Calculated properties

[r²SCAN+rVV10] C6H8IN3O2 (P-1): electron DOS mass mde = 7.7 m_e, effective DOS Nc (T = 300 K) = 5.3e+20 per cm³, splitting between the lowest and second-lowest conduction bands = 0.01 eV, hole effective mass = 4.7 m_e, hole density-of-states effective mass = 6.7 m_e, valence-band effective DOS at room temperature = 4.4e+20 per cm³
[DFT (r2SCAN)] MgRhAuZn (F-43m): absorptive part of the interband relative permittivity at 3 eV = 11, absorptive part of the interband relative permittivity at 5 eV = 4.7
[r²SCAN+U] Ag6NpCl12 (R-3): spin polarization of the current = 8 %
[DFT (r2SCAN)] Fe7Ir (I4/mmm): ħω_p (intraband, unscreened) = 4.46 eV, lowest of the three principal unscreened plasma energies = 4.36 eV, first (lowest) plasmon energy = 15.88 eV, plasmonic quality factor −ε1/ε2 at 633 nm = 0.16, solar absorptance of an opaque sample = 38 %, luminous transmittance of a 10 nm thick film = 23 %